compound	system	functional	remark	shortest Ru–Ru bond length [angstrom]	largest bonded Ru–Ru distance [angstrom]	d(Ru–Si_ads) [angstrom]
Ru(0001), with a quarter layer of O in hcp hollows (2×2)	surface Ru atom (bonded to 9 Ru, and to Si of the adsorbate; 1.2 Å below the adsorbate-free surface's top heavy atom) beside reacted Si(nPr)Cl3 (split into C3H7ClSi (on O and Ru) and 2 × Cl (on Ru)), coverage 0.99 per nm²	r2SCAN+rVV10	other products may be lower	2.55	2.80	2.35